Simulation summary

| Formula | System | Functional | Remark | Result |
|---|---|---|---|---|
| S in place of one W atom 2.2 Å below the W(110) surface | - | r2SCAN+rVV10 on rescaled rev-vdW-DF2 geometries | the same calculation in rev-vdW-DF2 missed its lab check on pure metals | E_sub (S from H2S(g) − H2(g), W to W(s)) 2.77 eV; segregation energy E_seg with respect to the same type of site at a depth of 4.4 Å (negative if this site is favoured) 0.07 eV |
| Sb substituting for one Al atom in the top layer of Al/Sc-terminated Al3Sc(111) | - | r2SCAN+rVV10 on rescaled rev-vdW-DF2 geometries | the same calculation in rev-vdW-DF2 missed its lab check on pure metals | Sb-on-Al defect formation energy E_f (chemical potentials: gas-phase SbH3 − 3/2 H2 for Sb, elemental solid for Al) -2.41 eV; segregation energy E_seg with respect to the same type of site at a depth of 4.9 Å (negative if this site is favoured) -1.50 eV |
| Ir on Ta's site in amorphous Ta50N32O18 | mean over sites | RPBE on r2SCAN geometries | not checked against measurements; a learned potential made the glass | substitution energy relative to bulk Ir and bulk Ta 1.40 eV |
| Ti-doped Cu(100) (one substitutional dopant, site 3.6 Å below the surface) | - | RPBE on rescaled rev-vdW-DF2 geometries | the same calculation in rev-vdW-DF2 missed its lab check on pure metals | substitution energy E_sub (Ti on the Cu site, elemental solid reference states) 0.19 eV; segregation energy E_seg with respect to the same type of site at a depth of 5.4 Å (negative if this site is favoured) 0.07 eV |